{"formula": "monoclinic KGaS2", "sg": "C2, No. 5", "xc": "PET-MAD-S 1.6 (machine-learned potential)", "formation enthalpy [eV/atom]": -1.20}
{"formula": "trigonal AuGeBi", "sg": "P3m1, No. 156", "xc": "PBEsol", "formation enthalpy [eV/atom]": 0.05}
{"formula": "trigonal CaCePd2As2", "sg": "P-3m1, No. 164", "xc": "r²SCAN", "formation enthalpy [eV/atom]": -1.20}
{"formula": "tetragonal LaCoGe3", "sg": "I4mm, No. 107", "xc": "SevenNet-l3i5 (machine-learned potential)", "formation enthalpy [eV/atom]": -0.64}
{"formula": "K2GeBr4", "sg": "I4/mmm", "xc": "HSE06", "formation enthalpy [eV/atom]": -1.35}
{"formula": "orthorhombic IrAsTe", "sg": "Pmn21, No. 31", "xc": "optB88-vdW", "formation enthalpy [eV/atom]": -0.23}
{"formula": "monoclinic Cd2HgMg2S4Se", "sg": "C2, No. 5", "case": "C2 order with 50% unlike pairs", "xc": "PBEsol", "formation enthalpy [eV/atom]": -0.76}
{"formula": "Ag5Ga2", "sg": "P-1", "xc": "SG4", "remark": "doubtful: it includes the strain energy of another functional's geometry", "formation enthalpy [eV/atom]": -0.05}
{"formula": "hexagonal Ni3InSn2", "sg": "P6/mmm, No. 191", "xc": "MACE-MPA-0 (machine-learned potential)", "formation enthalpy [eV/atom]": -0.22}
{"formula": "Sr2BiTaO6", "sg": "Fm-3m", "xc": "SCAN", "formation enthalpy [eV/atom]": -2.67}
{"formula": "hexagonal W2GaC", "sg": "P63/mmc, No. 194", "xc": "MS1", "formation enthalpy [eV/atom]": 0.16}
{"formula": "monoclinic WV2Ge2Si4", "sg": "C2/m, No. 12", "xc": "PBEsol", "formation enthalpy [eV/atom]": -0.37}